Simulation summary

| Formula | Space group | Case | Functional | Calculated bandgap energy [eV] | lab value |
|---|---|---|---|---|---|
| zinc-blende beryllium sulfide | - | - | hybrid DFT (HSE06) | 4.1 | band gap = 5.5 eV |
| MgSi16O32 | P2/m | - | hybrid DFT (HSE06) | 3.2 | - |
| SnCdAg2Se2S2 | C2 | - | hybrid DFT (HSE06) | 1.2 | - |
| LaC6 | P6_3/mmc | - | r2SCAN+rVV10 | 0.0 | - |
| IrPtSrKO6 | P2_1/m | - | hybrid DFT (HSE06) | 1.5 | - |
| bismuthyl nitrate | P2_1/c | - | hybrid DFT (HSE06) | 4.0 | - |
| CuNa4Cl5 | C2/m | - | hybrid DFT (HSE06) | 4.6 | - |
| nickel iodate | P2_1 | - | r2SCAN+U | 3.5 | - |
| Ta4Pt5Sn4Ge | I-4 | - | DFT (r2SCAN) | 1.2 | - |
| Ir3Te6S2 | R-3 | - | hybrid DFT (HSE06) | 0.0 | - |
| Al3Ag2Ba | P6/mmm | - | DFT (r2SCAN) | 0.0 | - |
| SrLi2GeS4 | I-42m | - | G0W0 with spin-orbit coupling | 4.1 | band gap = 3.75 eV (tetragonal) |
| C3O6BCl3 | R3 | - | hybrid DFT (HSE06) | 6.3 | - |
| potassium metagallate | Pbca | start: r²SCAN | GW (G0W0 from r2SCAN) | 6.0 | - |
| In2Ba4Te2S5 | P4/mbm | - | hybrid DFT (HSE06) | 2.9 | - |
| AlZn4CuS6 | P2_1 | - | hybrid DFT (HSE06) | 3.1 | - |
| calcium peroxide | C2/c | - | hybrid DFT (HSE06) | 5.3 | - |
| Hf3Zr9O23 | P1 | - | hybrid DFT (HSE06) | 2.1 | - |
| PdZn17HgTe18 | Pmn2_1 | - | hybrid DFT (HSE06) | 1.4 | - |
| MoTeF10 | P21 | - | r2SCAN+rVV10 | 2.5 | - |
| BiBa3O5 | C2 | - | r2SCAN+rVV10 | 0.4 | - |
| Sn2Li2Te3 | P-3m1 | - | hybrid DFT (HSE06) | 1.1 | - |
| Be2Si2C3 | P-4m2 | - | GW (G0W0 from r2SCAN) | 1.5 | - |
| GdAg16In14GaSe16S16 | P1 | - | hybrid DFT (HSE06) | 1.4 | - |